Calculated properties

- wet-etch step in which aqueous HF cleaves the Si-H bond on silicon (modeled as the cluster SiH(SiH3)2-H), 1 further explicit water, etchant at 1 mol/L, direct path with no adduct: DLPNO-CCSD(T)/CBS//B3LYP-D4 plus ωB97M-V/SMD solvation (remark: this method missed its lab check) Gibbs energy barrier at 25 °C (largest rise from the reactants or any minimum reached first) 160.1 kJ/mol, log10 of the Eyring rate per bond in s⁻¹ (25 °C, 1 mol/L of etchant) -15.3
- amorphous In-Ga-Zn-O (In:Ga:Zn = 1:4:1), O atom (bonded to 1 In, 1 Ga and 1 Zn; 2.97 Å from the defect) at an O vacancy holding two H (charge 0; as two H on metals; the missing O was bonded to 1 In, 1 Ga and 2 Zn; nearest metals Zn at 1.9 Å, Zn at 2.0 Å, In at 2.2 Å, Ga at 2.3 Å and Ga at 3.6 Å): r²SCAN (remark: not checked against measurements; a learned potential made the glass; includes a lasting rearrangement of the glass; with the core hole its sign may differ) initial-state O 1s binding-energy shift (relative to its element's mean in the defect-free film) -0.20 eV, initial-state O 1s binding-energy shift (relative to the same atom without the defect) 0.15 eV
- amorphous InZnO_x (In/Zn = 1/3), O atom (bonded to 2 In and 2 Zn; 3.83 Å from the defect) at an O vacancy holding two H (charge +2; as one H on metal and a hydroxyl; the missing O was bonded to 3 In and 1 Zn; nearest metals Zn at 1.7 Å, In at 2.0 Å, In at 2.6 Å, In at 3.0 Å and In at 3.6 Å): HSE06 on r²SCAN geometries (remark: such values missed their lab check; a learned potential made the glass) quadrupole coupling C_Q of ¹⁷O 2.40 MHz
- (CH3)3CNH2* → (CH3)3CNH* + H* on Mo(110) precovered with 5.3 I/nm², 1.12 nm² cell: harmonic transition-state theory on r²SCAN+rVV10//rev-vdW-DF2 (remark: the same calculation in rev-vdW-DF2 missed its lab check on clean surfaces' barriers; the layer rearranges into a higher form than its reference, and a lower one may exist; may be too fast, as any rise to the separated fragments isn't counted) log10 of the forward rate constant in s⁻¹ (200 °C) 3.9, log10 of the forward rate constant in s⁻¹ (300 °C) 5.5, log10 of the forward rate constant in s⁻¹ (400 °C) 6.6